DFT results

HSE06 on r2SCAN geometries predicts that an O atom (bonded to 3 Ga; 2.73 Å from the defect) at interstitial H (charge +1; as a hydroxyl; nearest metals Ga at 2.3 Å, Ga at 2.4 Å, Ga at 2.5 Å, Ga at 2.5 Å and Ga at 3.1 Å) in amorphous Ga-Zn oxide (Ga:Zn = 5:1) (remark: such values missed their lab check; a learned potential made the glass) has a ¹⁷O NMR quadrupolar coupling parameter C_Q of 6.38 MHz.
HSE06 on r2SCAN geometries predicts that an O atom (bonded to 2 In, 1 Ga and 1 Zn; 2.87 Å from the defect) at an O vacancy holding one H (charge +1; as H on metal; the missing O was bonded to 3 In; nearest metals In at 2.0 Å, In at 2.0 Å, In at 2.2 Å, Ga at 3.5 Å and Zn at 3.7 Å) in a-InGaZnO (In:Ga:Zn = 3:1:2) (remark: such values missed their lab check; a learned potential made the glass) has a ¹⁷O NMR quadrupolar coupling parameter C_Q of 2.96 MHz.
HSE06 on r2SCAN geometries predicts that an O atom (bonded to 1 In, 1 Ga and 1 Zn; 3.22 Å from the defect) at interstitial H (charge -1; as H on metal; nearest metals In at 1.8 Å, In at 2.8 Å, Ga at 3.0 Å, Zn at 3.2 Å and In at 3.3 Å) in low-density amorphous InGaZnO4 (5.24 g/cm³) (remark: such values missed their lab check; a learned potential made the glass; usually not the lowest form at this charge; includes a lasting rearrangement of the glass) has a ¹⁷O NMR quadrupolar coupling parameter C_Q of 5.86 MHz.
HSE06 on r2SCAN geometries predicts that an O atom (bonded to 3 In and 1 Zn; 2.69 Å from the defect) at an O vacancy holding two H (charge 0; as two H on metals; the missing O was bonded to 3 In and 1 Zn; nearest metals In at 2.1 Å, In at 2.1 Å, In at 2.1 Å, In at 3.3 Å and In at 3.8 Å) in a-InGaZnO (In:Ga:Zn = 4:1:1) (remark: such values missed their lab check; a learned potential made the glass; includes a lasting rearrangement of the glass) has a ¹⁷O NMR quadrupolar coupling parameter C_Q of 2.40 MHz.
r2SCAN gives an O atom (bonded to 3 In and 1 Zn; to 2 In and 2 Zn without the defect; 2.68 Å from the defect) at an O vacancy holding one H (charge -1; as H on metal; the missing O was bonded to 2 In and 1 Zn; nearest metals In at 1.6 Å, In at 1.8 Å, Zn at 2.3 Å, In at 3.2 Å and In at 3.3 Å) in amorphous In-Zn-O with In:Zn = 1:1 (remark: such values missed their lab check; a learned potential made the glass; the structure isn't a minimum in HSE06; it may ionize in a larger cell; metals trap two of the electrons, and in HSE06 such forms are almost never as stable as charge +1) a ¹⁷O NMR quadrupolar coupling parameter C_Q of 2.46 MHz and an asymmetry parameter η of the electric field gradient tensor of 0.63.
HSE06 on r2SCAN geometries predicts that an O atom (bonded to 2 In and 2 Zn; 2.98 Å from the defect) at interstitial H (charge -1; as H on metal; nearest metals Zn at 1.7 Å, Zn at 2.1 Å, Ga at 2.5 Å, In at 3.2 Å and Zn at 3.4 Å) in a-InGaZnO (In:Ga:Zn = 1:3:2) (remark: such values missed their lab check; a learned potential made the glass; usually not the lowest form at this charge) has a ¹⁷O NMR quadrupolar coupling parameter C_Q of -2.63 MHz.
LAK on r2SCAN geometries predicts that an O atom (bonded to 3 Ga; 2.28 Å from the defect) at an O vacancy holding one H (charge -1; as H on metal; the missing O was bonded to 3 Ga; nearest metals Ga at 1.7 Å, Ga at 1.8 Å, Ga at 2.5 Å, Ga at 3.0 Å and Ga at 3.7 Å) in amorphous Ga2O3 (remark: such values missed their lab check; a learned potential made the glass; metals trap two of the electrons, and in HSE06 such forms are almost never as stable as charge +1) has a ¹⁷O NMR quadrupolar coupling parameter C_Q of 5.07 MHz.
LAK on r2SCAN geometries predicts that an O atom (bonded to 4 In; to 3 In without the defect; 3.90 Å from the defect) at an O vacancy holding one H (charge -1; as H on metal; the missing O was bonded to 2 In and 2 Ga; nearest metals In at 1.5 Å, Zn at 1.7 Å, In at 2.3 Å, Ga at 2.8 Å and Ga at 3.7 Å) in a-InGaZnO (In:Ga:Zn = 4:2:3) (remark: such values missed their lab check; a learned potential made the glass; metals trap two of the electrons, and in HSE06 such forms are almost never as stable as charge +1; the sign means little, as η is near 1) has a ¹⁷O NMR quadrupolar coupling parameter C_Q of -2.49 MHz.
r2SCAN gives an O atom (bonded to 1 In, 1 Ga and 2 Zn at 1.83 to 2.21 Å) in a-InGaZnO (In:Ga:Zn = 2:2:1) (defect-free quenched configuration #6) (remark: such values missed their lab check; a learned potential made the glass) a ¹⁷O NMR quadrupolar coupling parameter C_Q of -3.71 MHz and an asymmetry parameter η of the electric field gradient tensor of 0.77.